substrate-free HfO₂ film with a thickness of 6 cation layers, cut parallel to the (001) plane of the polar Pca21 crystal, polar axis c, 1×2 cell, with 2 × (OH⁻ added on the positive face and H⁺ added on the negative face), doped with 2 N for O and 1 O vacancy per 52 Å² cell, dopants in the middle layers | r2SCAN+rVV10 (remark: not checked against measurements; the doped film is only metastable; sensitive to the arrangement of H; the k-mesh can miss a band edge) | ionisation energy of the positively polarised face 5.70 eV | ionisation energy at the polarisation's negative face 4.93 eV | electron affinity of the positive polar surface 2.31 eV | electron affinity χ of the negatively poled surface 1.54 eV | calculated energy band gap (counting any surface states) 3.39 eV
gallium aluminum phosphide Ga₃AlP₄ [P4̄3m], vanadium substituting for Al, an ordered alloy | DD-RSH-CAM (remark: this method missed its lab check on levels) | ZPL energy for hole capture by the -1 charge state 1.70 eV | Franck-Condon shift d_FC for capture of a hole by a center of charge -1 0.22 eV | average vibrational quantum for hole capture by a center of charge -1 33 meV | lower limit on the Huang–Rhys factor for hole capture by a center of charge -1 6.8 | classical barrier ΔE_b for non-radiative hole capture in the -1 charge state 2.45 eV | photoluminescence peak energy for radiative recombination of a valence-band hole with the defect in charge state -1 1.48 eV
bare Al(111), band of the antisymmetric Al-F stretch of F bonded to two Al (one mode per cell) at the reacting site after the step MoF6 → MoF5* + F*, 1.1 nm² cell | rev-vdW-DF2 (remark: not checked against measurements; the product may have lower forms) | I_IR per cell (E ⊥ surface) 2.1 km/mol
sapphire (aluminium oxide), Bi replacing Al, charge -1, spin 1/2, about C3 symmetry, nucleus: Bi with 3 O at 2.14 Å, part of the defect and with the most spin | r2SCAN on HSE06 geometries (remark: the isotropic part lacks core polarization) | ²⁰⁹Bi isotropic hyperfine coupling constant A_iso -1551 MHz | b for ²⁰⁹Bi (A∥ = a + 2b) 966 MHz
a free-standing (100) film of 6 cation layers cut from polar orthorhombic (Pca21) Hf0.5Zr0.5O2, polar axis c, Hf and Zr in alternate planes, with 1 × (O replaced by NH) on each face per 26 Å² cell | LDA on r2SCAN+rVV10 geometries (remark: not checked against measurements; the bare film is only metastable) | formation energy per NH replacing one O of the pristine slab, using NH₃ and producing H₂O (negative if favorable) 0.971 eV
amorphous Ga-Zn-O with Ga:Zn = 1:2, Ga atom (bonded to 4 O; 3.78 Å from the defect) at an O vacancy holding one H (charge +1; as H on metal; the missing O was bonded to 1 Ga and 3 Zn; nearest metals Ga at 1.8 Å, Zn at 2.3 Å, Zn at 2.4 Å, Zn at 2.5 Å and Zn at 3.6 Å) | DFT (r2SCAN) (remark: such values missed their lab check; a learned potential made the glass) | ⁷¹Ga C_Q -16.9 MHz | electric field gradient asymmetry parameter 0.68
substitutional Ga at the Ni site 3.3 Å below the Ni/Si-terminated NiSi(010) surface, axes b < a < c | RPBE on rescaled rev-vdW-DF2 geometries (remark: the same calculation in rev-vdW-DF2 missed its lab check on pure metals) | ΔE for host + GaH₃(g) → host with Ga replacing one Ni + 3/2 H₂(g) + Ni(s, ferromagnetic) 1.14 eV | energy of segregation from the corresponding site 5.0 Å deep to this site (negative if favorable) -0.08 eV
zinc blende carborundum, Co_Si defect, 3C polytype, charge 0, spin 1/2, about Cs symmetry, nucleus: Si with 4 C at 1.87 to 1.89 Å, 3.13 Å from the atom with the most spin, mean of 2 alike | PBEsol on HSE06 geometries (remark: another electronic state than HSE06's; the isotropic part lacks core polarization) | ²⁹Si Fermi contact term -13.1 MHz | axial spin-dipolar term b of the ²⁹Si A-tensor (A∥ = a_iso + 2b) -1.30 MHz
V_O filled by one H in amorphous In-Ga-O, In:Ga = 2:1, mean over sites | r2SCAN + transition-state theory (remark: a learned potential made the glass; not checked against measurements; in r2SCAN it would probably ionise first at some sites) | log10 of the rate in Hz at 100 °C for the lowest-barrier hop that takes H off a metal and into a hydroxyl, charge +1 -1.3 | log10 of the rate in Hz at 250 °C for the lowest-barrier hop that takes H off a metal and into a hydroxyl, charge +1 2.8
reactant complex of the gas-phase abstraction Cu(Me-amd) + NH2 → Cu(CH3NC(CH3)NCH2) + NH3, doublet; Me-amd: N,N'-dimethylacetamidinate | ωB97M-V//ωB97X-D3(BJ) (remark: not checked against measurements) | H(298 K) − ΣH(free reactants, 298 K) -229.5 kJ mol⁻¹
the aqueous cleavage of the Si-N bond of SiF3-NHSiH3 (a cluster model of silicon nitride) by H3PO4, 6 further explicit waters, etchant at 1 mol/L, associative path | ωB97M-V/SMD//B3LYP-D4 (remark: this method missed its lab check) | free energy of the pre-reaction complex with respect to the isolated reactants at 25 °C 32.2 kJ mol⁻¹ | ΔG‡(TS1) vs. separated reactants (Si–O formation, 25 °C) 34.9 kJ mol⁻¹ | free energy of intermediate 1 (adduct) at 25 °C with respect to the separated reactants 13.4 kJ mol⁻¹ | G(TS2) − G(separated reactants) for H transfer at 25 °C 24.4 kJ mol⁻¹ | G_rel of intermediate 2 (adduct, 25 °C, reference: reactants at infinite separation) 0.9 kJ mol⁻¹ | free energy of the Si–O bond-forming transition state TS3 relative to the isolated reactants at 25 °C 12.9 kJ mol⁻¹
amorphous In-Zn-O with In:Zn = 1:2, O atom (bonded to 4 Zn; 3.75 Å from the defect) at an O vacancy holding one H (charge +1; as H on metal; the missing O was bonded to 1 In and 3 Zn; nearest metals Zn at 1.7 Å, In at 1.9 Å, Zn at 2.2 Å, Zn at 2.7 Å and In at 3.3 Å) | HSE06 on r2SCAN geometries (remark: such values missed their lab check; a learned potential made the glass) | C_Q (e²qQ/h) of ¹⁷O 1.97 MHz
non-crystalline In–Ga–Zn oxide with [In]:[Ga]:[Zn] = 1:3:6, O atom (bonded to 1 Ga and 3 Zn; to 1 Ga and 2 Zn without the defect; 2.90 Å from the defect) at an O vacancy (charge +2; the missing O was bonded to 1 Ga and 3 Zn; nearest metals Zn at 2.0 Å, Zn at 2.5 Å, Zn at 2.8 Å, Zn at 2.8 Å and Ga at 3.0 Å) | DFT (r2SCAN) (remark: not checked against measurements; a learned potential made the glass; includes a lasting rearrangement of the glass; without the cell's charged background, about 0.2 eV higher per unit of positive charge; with the core hole its sign may differ) | O 1s XPS binding energy shift (initial-state approximation) referenced to the mean of all O sites in the defect-free film 0.16 eV | initial-state oxygen 1s core-electron binding energy minus that of the same atom without the defect 0.40 eV
non-crystalline In–Ga–Zn oxide with [In]:[Ga]:[Zn] = 3:2:1, In atom (neighbours O at 2.03, 2.07, 2.20 and 2.21 Å; H at 1.86 Å; nearest metal Ga at 3.10 Å; 1.86 Å from the defect) at interstitial H (charge -1; as H on metal; nearest metals In at 1.9 Å, In at 2.2 Å, In at 2.7 Å, In at 2.8 Å and Ga at 2.9 Å) | r2SCAN ΔSCF (remark: not checked against measurements; a learned potential made the glass; usually not the lowest form at this charge; without the cell's charged background, about 0.2 eV higher per unit of positive charge) | In 3d core-level shift (CLS) from the mean In binding energy in the pristine film -0.14 eV
N replacing O near the amorphous SiO₂/amorphous InGaZnO₄ interface (structural model 2), 6.4 Å into the amorphous InGaZnO4 from interface 1 | hybrid DFT (HSE06) (remark: one site in one model; the glass itself may hold the carrier; includes a wider rearrangement of the stack; an unsure charge correction; this method missed its lab check) | defect level (+5/+4) above E_V of a-InGaZnO₄ 0.92 eV
α-quartz SiO₂(101̄0) with 7.6 vicinal silanols per 100 Å², etch step (*O)2SiF2 + HF(g) + NH3(g) → (*O)SiF3 + *OH + NH3(g) (HF breaking the Si-O back bond, with NH3 as the proton's relay; once the site has reacted with 1 HF), 1.31 nm² cell | r2SCAN+rVV10 | new Si-F bond length in the product 1.58 Å | new O-H bond length in the product 0.97 Å